Crystal & Symmetry & System & Functional & Remark & Kink formation energy [meV] & Mean distance between thermal kinks (estimated at 25 °C for independent kinks) [nm] & Mean distance between thermal kinks (estimated at 200 °C for independent kinks) [nm] & Mean distance between thermal kinks (estimated at 400 °C for independent kinks) [nm] \\
\hline
Cu & Fm-3m & kink in the step along [1-10] on the (110) surface, unreconstructed, from the vicinal (15 17 -3) surface with kinks 7.6 Å apart and terraces 9.5 Å wide & RPBE on rescaled PBEsol geometries & the same calculation in r2SCAN+rVV10 missed its lab check; not converged with the slab's thickness or the k-mesh & 139 & 29 & 4.1 & 1.6 \\